Simulation summary

At the RPBE//rev-vdW-DF2 level, the reaction Ru(C2H5)Cp(CO)2* → Ru(C2H4)Cp(CO)2* + H* on Ru(10-15) precovered with 11.8 H per nm² (supercell area of 1.69 nm²) (remark: the barrier may be too high, as the path starts above the reactants' lowest state; it binds differently on the clean surface) shows a change in apparent activation energy relative to the clean surface, both measured from the gas phase of 1.64 eV.